Calculated properties

We ran r2SCAN on HSE06 geometries on the scandium–tin complex (ScHf–SnHf) in monoclinic hafnium(IV) oxide (charge 0, spin 1/2, about C1 symmetry, nucleus: O with 2 Hf at 2.14 to 2.23 Å and 1 Sc at 2.19 Å, with the most spin) (remark: in a test radical the isotropic part was over 25% off the all-electron value) and found that its ¹⁷O hyperfine coupling (Axx + Ayy + Azz)/3 is -80.4 MHz and its ¹⁷O dipolar hyperfine coupling T (A∥ = a_iso + 2T) is -103 MHz.

We ran r2SCAN on HSE06 geometries on the lanthanum–copper complex (La_Al–Cu_i) in sapphire (aluminum(III) oxide) (charge +3, spin 1, about C1 symmetry, nucleus: O with 4 Al at 1.90 to 2.13 Å and 1 Cu at 1.92 Å, 1.92 Å from the atom with the most spin) (remark: in a test radical the isotropic part was over 25% off the all-electron value) and found that its ¹⁷O hyperfine coupling (Axx + Ayy + Azz)/3 is -22.8 MHz and its ¹⁷O dipolar hyperfine coupling T (A∥ = a_iso + 2T) is -15.2 MHz.